## wurtzite ZnO (P63mc), Mg on Zn's site next to Si on Zn's site, charge +2, Cs symmetry, local vibrational mode: the 5th highest of 9 found about its light atoms
r²SCAN results
remark: further local modes may be missing; may lie within the host's longitudinal optical band
fraction of the mode's kinetic energy localized on the defect's Mg atom: 0.26
fraction of the mode's kinetic energy on an O atom 1.94 Å from the defect's Mg (larger fraction of 2 such atoms): 0.23
mode kinetic energy fraction on O at 1.94 Å from the defect Mg atom (lower value of 2 such neighbors): 0.20
vibration angle of the defect's Mg atom with respect to the c-axis: 89 deg